Crystal, Case, Theory, Remark, Result
adsorbate-free AlN(11-20), "neutral Zn atom on Al's site, computational cell spanning 1.07 nm^2", r2SCAN+rVV10, -, "change in the cell's outward dipole (with Zn in the top atomic layer, from the slab with Zn in the fifth atomic layer) 0.02 e Å; change in the cell's outward dipole (with Zn in the second atomic layer, from the slab with Zn in the fifth atomic layer) 0.13 e Å; change in the cell's outward dipole (with Zn in the third atomic layer, from the slab with Zn in the fifth atomic layer) 0.02 e Å; change in the cell's outward dipole (with Zn in the fourth atomic layer, from the slab with Zn in the fifth atomic layer) 0.18 e Å"
fluorinated anatase TiO2(101) carrying 5.2 on-top (terminal) and 5.2 bridging F per square nanometre, "etch step *TiF + *O + HF(g) + HF(g) → *TiF-F + *O-H + HF(g), where F is shared with Ti (HF splitting its H-F bond over TiF and O, with a second HF as the proton's relay), at a site with one Ti that starts bonded to O at 1.86, O at 1.93, O at 1.93, O at 1.96, O at 2.00 and F at 1.98 Å, 1.16 nm² cell", r2SCAN+rVV10, -, "change in supercell dipole along the outward surface normal, from the pre-reaction surface to the post-reaction surface free of gaseous products 0.07 e Å"
β-Si3N4(0001) slab capped with 6.0 OH/nm² and 6.0 NH/nm², "etch step (*N)2(*NH)Si(OH) + HF(g) + HF(g) → (*N)(*NH)SiF(OH) + *NH + HF(g) (HF breaking the Si-N back bond (to *N), with a second HF as the proton's relay), lateral cell size: 1.50 nm²", r2SCAN+rVV10, "the surface is metastable, as it has a lower form", "change in supercell dipole along the outward surface normal, from the pre-reaction surface to the post-reaction surface free of gaseous products 0.18 e Å"
α-cristobalite SiO2(101) surface with 4.9 single silanols/nm², "etch step (*NH)Si(CH3)3 + HF(g) → *NH2 + SiF(CH3)3(g) (HF breaking the last Si-N back bond), lateral cell size: 1.63 nm²", r2SCAN+rVV10, -, "change in supercell dipole along the outward surface normal, from the pre-reaction surface to the post-reaction surface free of gaseous products -0.05 e Å"
hydrogen-passivated Si(100)-2×1 surface with one H bonded to each dimer Si atom, "reaction Si-H* + Y(MeCp)3 → Si-Y(MeCp)2* + MeCpH (ligand exchange on a hydrogen-ended surface), computational cell spanning 1.18 nm^2", r2SCAN+rVV10, -, "outward dipole moment of the cell at the transition state relative to the unreacted surface 0.56 e Å; Hirshfeld partial charge of the reacting Si at the TS -0.02 e; Hirshfeld partial charge of the reacting H at the TS -0.01 e; Hirshfeld partial charge of the reacting Y at the TS 0.67 e; Δμ⊥ per cell after the step vs. the surface before it (positive outward, any gas product removed) 0.63 e Å"
clean AlAs(110), "reaction H2S(g) → SH* + H* (dissociative adsorption; SH goes to the Al atom and H to the As atom) at two bonded surface atoms (bare Al and bare As), 1.36 nm² cell", r2SCAN+rVV10, -, "outward dipole moment of the cell at the transition state relative to the unreacted surface -0.02 e Å; Δμz (outward), adsorbed-product state minus pre-step surface -0.17 e Å"
otherwise clean GaP(110), "reaction Al(CH3)2* → AlCH3* + CH3* (decomposition of an adsorbed fragment; the group's CH3 moves to a surface Ga atom that is bonded to its site, and its Al atom bonds to a surface P atom that is two bonds from its site) at two bonded surface atoms (Ga-CH3 and P-Al(CH3)2), 1.25 nm² cell", r2SCAN+rVV10, the surface rearranged as it relaxed, "outward dipole moment of the cell at the transition state relative to the unreacted surface 0.05 e Å; Δμz (outward), adsorbed-product state minus pre-step surface -0.14 e Å"
clean In0.5Ga0.5As(110), "etch step CH3F(g) → CH3 (on 1 As) + F (on 1 Ga) (CH3F breaking its C-F bond), lateral cell size: 1.46 nm²", r2SCAN+rVV10, the alloy is an ordered stand-in, "outward dipole moment of the cell at the TS relative to the unreacted surface 0.08 e Å; outward dipole moment of the cell with the products adsorbed, relative to the unreacted surface -0.05 e Å"
"hydroxylated monoclinic HfO2(-111), with 2.3 terminal OH and 2.3 bridging OH per nm²", "reaction O-H* + Si2H6 → O-SiH3* + SiH4 (first ligand exchange), 1.31 nm² cell", r2SCAN+rVV10, -, "Δμ⊥ per cell after the step vs. the surface before it (positive outward, any gas product removed) -0.08 e Å"
H-covered 4H-SiC(11-20), "reaction SiH4(g) + H* → SiH3* + H2(g) (exchange with a surface group; the molecule's Si atom gives one of its own H atoms to the leaving group, and takes the surface's) at a surface Si atom, 1.07 nm² cell", r2SCAN+rVV10, -, "Δμ⊥ per cell after the step vs. the surface before it (positive outward, any gas product removed) -0.08 e Å"
clean GaAs(110), "etch step (*As)2(*AsF)GaF → the surface without it + GaF(g) (GaF leaving; once the site has reacted with 1 F2), lateral cell size: 1.35 nm²", r2SCAN+rVV10, -, "change in supercell dipole along the outward surface normal, from the pre-reaction surface to the post-reaction surface free of gaseous products 0.26 e Å"
Ge(111) surface with each topmost Ge atom bonded to one H atom, "etch step (*Ge)SiI3 + HCl(g) → *GeH + SiI3Cl(g) (HCl breaking the last Si-Ge back bond), lateral cell size: 1.25 nm²", r2SCAN+rVV10, -, "outward dipole moment of the cell at the TS relative to the unreacted surface -0.17 e Å; Hirshfeld charge of the reacting Ge in the TS 0.09 e; Hirshfeld charge of the reacting Si in the TS 0.19 e; Hirshfeld charge of the reacting Cl in the TS -0.21 e; Hirshfeld charge of the reacting H in the TS -0.04 e; change in supercell dipole along the outward surface normal, from the pre-reaction surface to the post-reaction surface free of gaseous products 0.15 e Å"